DFT results

| Crystal | System | Theory | Remark | Result |
|---|---|---|---|---|
| bare Mo(110) surface | reaction MoCl5 → MoCl4* + Cl* at a full inhibitor layer of acetylacetone (enol) (bound by Hacac → C5H7O2* + ½ H2; 3.3 per nm²), less one molecule per cell,, 1.54 nm² supercell | optB88-vdW//r²SCAN+rVV10 | not checked against measurements | reaction energy to the adsorbed products, relative to the separated reactants -2.67 eV |
| CHCCHCHCHC* fragmentation step giving CCHCHCHC* + CH* on an Ir(111) slab | - | rev-vdW-DF2 | not checked against measurements | energy of reaction with all species adsorbed separately -0.52 eV |
| decomposition of chemisorbed or physisorbed CHOH to surface-bound HCO and H on Co/Si-terminated CoSi2(110) | - | r²SCAN+rVV10//rev-vdW-DF2 | not checked against measurements | energy of reaction with all species adsorbed separately -0.45 eV |
| formation of one Al adatom and one surface-bound acac ligand from Al(acac) adsorbed on Rh(211) | acac: acetylacetonate | optB88-vdW//rev-vdW-DF2 | this method puts whole depositions too far uphill | energy of reaction with all species adsorbed separately 0.82 eV |
| amorphous HfO2 surface with an OH density of 6.7 nm⁻² | reaction PCl3 → PCl2* + Cl*, 1.19 nm² supercell | r²SCAN+rVV10 | not checked against measurements; one patch of a glass that a learned potential made; other bonds change too | reaction energy to the adsorbed products, relative to the separated reactants -2.09 eV |
| amorphous SiO2 with 4.1 OH per nm² | reaction O-[C5H13O2Si]* + MoF6 → O-MoF5* + [C5H13O2Si]F at a full inhibitor layer of trimethoxy(propyl)silane (bound by Si(nPr)(OMe)3 + H* → SiC5H13O2* + CH4O; 2.8 per nm²), 1.45 nm² cell | r²SCAN+rVV10 | not checked against measurements; one patch of a glass that a learned potential made; the slab has a lower form | reaction energy to the adsorbed products, relative to the separated reactants -0.10 eV; reaction energy including product desorption, relative to the separated reactants 0.22 eV |
| the reaction CH3NC(CH3)NCH2* → CH3NC(CH3)NCH* + H* on Ru(0001) | - | rev-vdW-DF2 | not checked against measurements | energy of reaction with all species adsorbed separately -0.17 eV |
| dissociation of adsorbed CH2CH into adsorbed CH2 and CH on Ni/Si-terminated NiSi(010) (lattice parameters b < a < c) | - | r²SCAN+rVV10//rev-vdW-DF2 | not checked against measurements | energy of reaction with all species adsorbed separately -0.35 eV |
| H-terminated Si(001)-(2×1) apart from the reaction site, with one subsurface Sb atom directly below the reaction site | reaction Cl* + H* → HCl(g) (recombinative desorption) at the two atoms of one dimer (Si-Cl and Si-H), 2.36 nm² surface cell | r²SCAN+rVV10 | not checked against measurements | reaction energy ΔE_r to the isolated products 2.07 eV; E_rxn, adsorbed final state, no desorption 1.93 eV; energy needed to release the adsorbed product into the gas phase 0.13 eV |
| β-Si3N4(0001) with 6.0 OH and 6.0 NH per nm², carrying the product of Ru(dmbd)(CO)3 → Ru(dmbd)(CO)2* + CO | reaction Ru(dmbd)(CO)2* + H2 → RuH(CO)2(dmbd·H)*, 1.50 nm² supercell | ωB97M-V//r²SCAN+rVV10 | not checked against measurements; the slab has a lower form | reaction energy before product desorption, relative to the separated reactants, with the surface annealed -0.69 eV |
| bare TiSi2 (C54) (001) | reaction HfCl4 → HfCl3* + Cl*, 1.57 nm² supercell | r²SCAN+rVV10 | not checked against measurements; other bonds change too; the product is barely a minimum; the slab has a lower form | reaction energy to the adsorbed products, relative to the separated reactants -3.41 eV |
| a-ZrO2 | reaction Zr-O + HCl → Zr-Cl + H-O of one molecule with one Zr-O bond, avg. over 3 typical bond sites | r²SCAN+rVV10 | this method missed its lab check on reaction energies; a learned potential made the glass; the search is unsure in glasses with a metal; many such bonds gave no path; at some sites the attacked bond doesn't fully break; at some sites it includes a lasting rearrangement of the glass | ΔE_rxn (vs. free molecule + empty glass, negative = favourable) 1.04 eV |
| Si(110) surface with each topmost Si atom bonded to one H atom | etch step (*Si)(*SiH)2SiF + F2(g) → (*SiH)2SiF2 + *SiF (F2 breaking the Si-Si back bond), 1.25 nm² surface cell | rev-vdW-DF2//r²SCAN+rVV10 | not checked against measurements | energy of reaction (infinitely separated reactants to product) -7.20 eV |
| bare Cu(111) surface | reaction SiMe3(NMe2) → SiMe3* + NMe2* (SiMe3(NMe2) = (dimethylamino)trimethylsilane), 0.88 nm² supercell | RPBE//r²SCAN+rVV10 | not checked against measurements | reaction energy to the adsorbed products, relative to the separated reactants 1.72 eV |
| BH2OC(CH3)(CHC(CH3)(O))* → acac* + BH2* on Co(0001) | acac: acetylacetonate | rev-vdW-DF2 | not checked against measurements | energy of reaction with all species adsorbed separately 0.38 eV |
| bare W(110) surface | reaction Mo(CO)6 → Mo(CO)5* + CO* at a full inhibitor layer of butylamine (bound by BuNH2 → C4H10N* + ½ H2; 6.1 per nm²), less one molecule per cell,, 1.48 nm² supercell | optB88-vdW//r²SCAN+rVV10 | not checked against measurements; the inhibitors move aside, over an unknown barrier | reaction energy to the adsorbed products, relative to the separated reactants -0.44 eV |
| decomposition of chemisorbed or physisorbed CH2 to surface-bound CH and H on Al/Sc-terminated Al3Sc(111) | - | r²SCAN+rVV10//rev-vdW-DF2 | not checked against measurements | energy of reaction with all species adsorbed separately 0.41 eV |
| elementary step SiCl2OH* + * → SiClOH* + Cl* on Mo3Si(110) with Si termination | - | r²SCAN+rVV10//rev-vdW-DF2 | not checked against measurements | energy of reaction with all species adsorbed separately 0.12 eV |
| the reaction RuCl4* + AlH3* → AlH3Cl* + RuCl3* on Al-terminated RuAl(100) | - | rev-vdW-DF2 | this method puts whole depositions too far uphill; a bond is so stretched that an adsorbate may be little more than its pieces | energy of reaction with all species adsorbed separately -0.63 eV |
| the reaction RuF5* + SiI3* → RuF4* + SiFI3* on Ru/Si-terminated CsCl-type RuSi(110) | - | r²SCAN+rVV10//rev-vdW-DF2 | this method puts whole depositions too far uphill | energy of reaction with all species adsorbed separately 0.65 eV |
| a-TiSi2O6 | reaction Ti-O + H2O → Ti-OH + H-O of one molecule with one Ti-O bond, avg. over 3 typical bond sites | PBE0-D3(BJ) on r²SCAN+rVV10 geometries | the same calculation in r2SCAN+rVV10 missed its lab check on reaction energies; a learned potential made the glass; the search is unsure in glasses with a metal; at some sites the attacked bond doesn't fully break | ΔE_rxn (vs. free molecule + empty glass, negative = favourable) 0.13 eV |
| amorphous Al2O3 surface with an OH density of 7.2 nm⁻² | reaction Mo(MeCp)(CO)2(NO) → Mo(MeCp)(CO)(NO)* + CO (Mo(MeCp)(CO)2(NO) = dicarbonyl(methylcyclopentadienyl)(nitrosyl)molybdenum) at a full inhibitor layer of aniline (bound by aniline + OH* → C6H6N* + H2O; 4.5 per nm²), less one molecule per cell,, 1.11 nm² supercell | ωB97M-V//r²SCAN+rVV10 | not checked against measurements; one patch of a glass that a learned potential made; the slab has a lower form | reaction energy including product desorption, relative to the separated reactants 1.21 eV |
| reaction Al(N(CH3)2)3I* → Al(N(CH3)2)2I* + N(CH3)2* on Al-terminated γ-TiAl(110) | - | r²SCAN+rVV10//rev-vdW-DF2 | this method puts whole depositions too far uphill; the slab's lower magnetic state isn't used | energy of reaction with all species adsorbed separately -0.66 eV |
| the reaction AlH(CH3)* → AlH* + CH3* on Al-terminated θ-CuAl2(001) | - | rev-vdW-DF2 | this method puts whole depositions too far uphill | energy of reaction with all species adsorbed separately 0.14 eV |